Calculated properties

At the r²SCAN level, AlInTi6 (P-6m2) shows a first-neighbor distance r(Ti–Ti) of 2.86 Å, a Ti–Al nearest-neighbor distance of 2.89 Å and a Ti–In nearest-neighbor distance of 2.91 Å.
At the r²SCAN level, B4DyRu4 (I41/acd) shows a first-neighbor distance r(B–B) of 1.80 Å, a Ru–B nearest-neighbor distance of 2.12 Å and a Dy–Ru nearest-neighbor distance of 2.91 Å.
At the r²SCAN level, Sr2Ni2Zn3 (C2/m) shows a Ni–Zn nearest-neighbor distance of 2.44 Å and a Sr–Ni nearest-neighbor distance of 2.93 Å.
According to r²SCAN, AlC2Hf4S (P-6m2) has a Hf–C nearest-neighbor distance of 2.27 Å, a Hf–S nearest-neighbor distance of 2.64 Å and a Hf–Al nearest-neighbor distance of 3.00 Å.
At the r²SCAN level, Al8Sc3Zr (R3m) shows a first-neighbor distance r(Al–Al) of 2.65 Å, a Sc–Al nearest-neighbor distance of 3.11 Å and a Zr–Al nearest-neighbor distance of 3.11 Å.
At the r²SCAN level, Ba2Ga3MgSn4 (P-4m2) shows a Ga–Sn nearest-neighbor distance of 2.72 Å, a Mg–Sn nearest-neighbor distance of 2.90 Å and a Ba–Sn nearest-neighbor distance of 3.71 Å.
At the r²SCAN level, BaO3Pd (P63/mmc) shows a Pd–O nearest-neighbor distance of 2.01 Å and a Ba–O nearest-neighbor distance of 2.85 Å.
According to r2SCAN+rVV10, CaCl6LaNa (P-31c) has a Ca–Cl nearest-neighbor distance of 2.73 Å, a La–Cl nearest-neighbor distance of 2.79 Å and a Na–Cl nearest-neighbor distance of 2.84 Å.
At the r2SCAN+rVV10 level, potassium thioantimonate (I-43m) shows a Sb–S nearest-neighbor distance of 2.36 Å and a K–S nearest-neighbor distance of 3.13 Å.
At the r²SCAN level, Ca2PtCu4Ge3 (P-4m2) shows a Cu–Ge nearest-neighbor distance of 2.36 Å, a Pt–Cu nearest-neighbor distance of 2.51 Å and a Ca–Cu nearest-neighbor distance of 3.10 Å.
At the r2SCAN+rVV10 level, Cl10Pd3Tl4 (I-42d) shows a Pd–Cl nearest-neighbor distance of 2.30 Å and a Tl–Cl nearest-neighbor distance of 3.12 Å.
According to r²SCAN, NiPt (I4/mmm) has a Ni–Pt nearest-neighbor distance of 2.53 Å, a first-neighbor distance r(Ni–Ni) of 2.55 Å and a first-neighbor distance r(Pt–Pt) of 2.67 Å.
At the r²SCAN level, Ni8Pt (I4/mmm) shows a first-neighbor distance r(Ni–Ni) of 2.43 Å and a Ni–Pt nearest-neighbor distance of 2.54 Å.
According to r2SCAN+U+rVV10, Br5CaFeK (C2/c) has a Fe–Br nearest-neighbor distance of 2.46 Å, a Ca–Br nearest-neighbor distance of 2.78 Å and a K–Br nearest-neighbor distance of 3.20 Å.
According to r²SCAN, Al4La3Pt4 (Immm) has a Pt–Al nearest-neighbor distance of 2.61 Å and a La–Pt nearest-neighbor distance of 2.96 Å.
According to r²SCAN, TaTi3Zn (C2/m) has a first-neighbor distance r(Zn–Zn) of 2.56 Å, a Ti–Zn nearest-neighbor distance of 2.68 Å and a Ti–Ta nearest-neighbor distance of 2.75 Å.
According to r²SCAN, C3In2Zr5 (R-3m) has a Zr–C nearest-neighbor distance of 2.26 Å and a Zr–In nearest-neighbor distance of 3.17 Å.
According to r2SCAN+rVV10, C16H32Cl2Ga2N2O2 (P-1) has a N–H nearest-neighbor distance of 1.02 Å, a H–C nearest-neighbor distance of 1.08 Å, a C–O nearest-neighbor distance of 1.29 Å, a N–C nearest-neighbor distance of 1.32 Å, a Ga–C nearest-neighbor distance of 1.95 Å and a Ga–Cl nearest-neighbor distance of 2.29 Å.
At the r²SCAN level, Y6C2OSe3 (C2/m) shows an Y–C nearest-neighbor distance of 2.42 Å, an Y–O nearest-neighbor distance of 2.56 Å and an Y–Se nearest-neighbor distance of 2.87 Å.
According to r²SCAN, Na4Rh3S8V (R-3m) has a Rh–S nearest-neighbor distance of 2.40 Å, a V–S nearest-neighbor distance of 2.46 Å and a Na–S nearest-neighbor distance of 2.80 Å.
At the r²SCAN level, La6ScZn5 (Cmmm) shows a La–Zn nearest-neighbor distance of 3.14 Å and a La–Sc nearest-neighbor distance of 3.37 Å.
According to r2SCAN+U, Mg6ZnCrO8 (P4/mmm) has a Mg–O nearest-neighbor distance of 2.07 Å, a Cr–O nearest-neighbor distance of 2.12 Å and a Zn–O nearest-neighbor distance of 2.12 Å.
According to r²SCAN, LaTiO2N (P21) has a Ti–N nearest-neighbor distance of 1.85 Å, a Ti–O nearest-neighbor distance of 1.97 Å and a La–O nearest-neighbor distance of 2.39 Å.
At the r²SCAN level, Nb5Rh4Zn (P4/mmm) shows a Nb–Rh nearest-neighbor distance of 2.78 Å and a Nb–Zn nearest-neighbor distance of 2.82 Å.
According to r2SCAN+rVV10, AuClI2Rb4 (P2/m) has a Rb–Cl nearest-neighbor distance of 3.35 Å, a Rb–Au nearest-neighbor distance of 3.43 Å and a Rb–I nearest-neighbor distance of 3.58 Å.
According to r²SCAN, C2FSc3 (Immm) has a Sc–C nearest-neighbor distance of 2.25 Å and a Sc–F nearest-neighbor distance of 2.31 Å.
According to r²SCAN, AmO4Pa (P4/mmm) has a Pa–O nearest-neighbor distance of 2.31 Å and an Am–O nearest-neighbor distance of 2.41 Å.
At the r²SCAN level, GdOs2Si2 (I4/mmm) shows an Os–Si nearest-neighbor distance of 2.39 Å and a Gd–Os nearest-neighbor distance of 3.20 Å.
At the r²SCAN level, ScNiCu4 (F-43m) shows a first-neighbor distance r(Cu–Cu) of 2.38 Å, a Ni–Cu nearest-neighbor distance of 2.80 Å and a Sc–Cu nearest-neighbor distance of 2.81 Å.
At the r²SCAN level, Ra2SrRuO6 (Fm-3m) shows a Ru–O nearest-neighbor distance of 1.92 Å, a Sr–O nearest-neighbor distance of 2.40 Å and a Ra–O nearest-neighbor distance of 3.06 Å.
At the r2SCAN+rVV10 level, C15H10BrNO2 (Cc) shows a C–H nearest-neighbor distance of 1.08 Å, a C–O nearest-neighbor distance of 1.21 Å, a first-neighbor distance r(C–C) of 1.35 Å, a C–N nearest-neighbor distance of 1.37 Å and a C–Br nearest-neighbor distance of 1.85 Å.
At the r²SCAN level, GePt4Si (P4/mmm) shows a Pt–Si nearest-neighbor distance of 2.47 Å and a Pt–Ge nearest-neighbor distance of 2.55 Å.